Formula  Symmetry  Case  Functional  Density of states within about 0.2 eV of the Fermi level [states/eV per atom]
AlZnAg2Y4  #166  (10-10) face, slab thickness = 5.8 Å  BEEF-vdW  0.974